We ran PBEsol on RbNaLi2O2 (Pmn2_1, No. 31) and found that its electron effective mass is 0.45 m₀.

When Te2SiO6 (P21/c) is calculated with LDA, the electron effective mass is 0.90 m₀.